Task: estimate the r2SCAN result for a (101)-oriented monoclinic LiSiBO₄ surface (#7).
Answer: specific surface energy 0.95 J/m²

Task: estimate the r2SCAN result for monoclinic barium manganese scandium sulfide (BaMnSc₂S₅) (#11).
Answer: volume 23.2 Å^3/atom

Task: estimate the r²SCAN+rVV10 result for Fe2Ni2PdAs4 (P4/mmm).
Answer: volumetric mass density 7.90 g cm⁻³, energy above the convex hull of competing phases 206 meV per atom, cohesive energy 4.10 eV/atom and electronic DOS g(EF) 0.51 per eV per atom

Q: What does HSE06 give for monoclinic sodium indium vanadium sulfide (Na₉In₆VS₁₆) (#3)?
A: The E_form is -1.00 eV/atom.

Q: What does r2SCAN give for monoclinic gold ruthenium oxide (Au₂RuO₆) (#12)?
A: The volume is 18.1 Å^3/atom.

Q: What does r²SCAN+U+rVV10 give for monoclinic TiAsO₃ (#5)?
A: The E_form is -2.39 eV/atom.

Q: What does HSE06 give for HgMn2Te2 (I4/mmm)?
A: The theoretical band gap is 1.55 eV.

Task: estimate the r2SCAN result for SrCaSi2F12 (P-42m).
Answer: magnetic moment 0.00 μB per atom

Task: estimate the r2SCAN result for tetragonal potassium copper titanium telluride (K₂Cu₂TiTe₄) (#132).
Answer: magnetic moment 0.00 μB per atom

Q: What does HSE06 give for tetragonal AgPN₂ (#122)?
A: The theoretical direct band gap is 4.17 eV, the theoretical Eg (with SOC) is 3.31 eV, the volumetric mass density is 6.30 g cm⁻³ and the energy above the convex hull of competing phases is 144 meV per atom.

Q: What does r2SCAN give for Ti2FeCoSi (Cm) (remark: the magnetic order is undecided)?
A: The site magnetic moment (max.) is 2.36 Bohr magnetons, the saturation magnetisation μ_0M_s is 0.37 T, the abs((N_↑ − N_↓)/(N_↑ + N_↓)) at EF is 4 % and the energy change from FM to the most stable non-FM ordering is 2 meV per magnetic atom.

Task: estimate the r2SCAN result for hexagonal Al₄CaAs₄S (#186).
Answer: E_form -0.94 eV/atom